Calculated properties

According to DFT-HSE06, Ba2ZrMnO6 in Fm-3m, #225 (remark: not the ground state) has a calculated bandgap of 3.06 eV.

At the DFT-r2SCAN level, Au2SbAsS4 in P1, #1 shows an incompressibility of 22 GPa.

According to PET-MAD-S 1.6 (machine-learned potential), Sn3SeTe2 in C2/m has a cell volume per atom of 30.8 A^3/atom.

According to r2SCAN+rVV10, h-BN in P63/mmc (+2.4% uniaxial strain along [1-100]) has a calculated bandgap of 4.57 eV. In the lab, unstrained BN (hexagonal, P63/mmc) shows a band gap of 6.4 eV (approximate).

According to DFT-r2SCAN, ordered GaAs0.6Sb0.4 in I-4m2, #119 has a theoretical density of 5.405 g/cm^3, a mean nearest-neighbor separation of 2.524 Å, a unit-cell edge length a of 4.148 Å, a c-axis length of 29.18 Å and an avg. NN distance at the Ga site (4 neighbors) of 2.537 Å.

According to HSE06+BSE, BaSrLa4Cd2O10 in I422 has an index of refraction n at a wavelength of 589 nm accounting for electron-hole attraction of 2.172.

At the LDA+U level, Cs2CoS2F in P-3m1, #164 (uniaxial [0001] strain of +2.25%) shows a strain energy per atom of 3.060 meV per atom and a longitudinal stress in uniaxial tension (+) or compression (−) of 2.165 GPa.

At the DFT-r2SCAN level, Zr3Pd4As4 in I-42m, #121 shows a hole effective mass (harmonic mean over directions) of 0.314 m₀.

At the PET-MAD-S 1.6+D3(BJ) (machine-learned potential) level, Cu2SnBr6 in R-3, #148 shows a cell volume per atom of 27.2 A^3/atom.

According to BLYP, Ba3MgO in Pm-3m, #221 has a N(E) within ~0.2 eV of EF of 0.943 states/eV per atom.

According to DFT (LDA), La5ScIn2N2 in I4/mmm, #139 has a cell volume per atom of 23.8 A^3/atom.

According to DFT-r2SCAN, MgAgGaSe2S in P1, #1 has a cell volume per atom of 24.2 A^3/atom.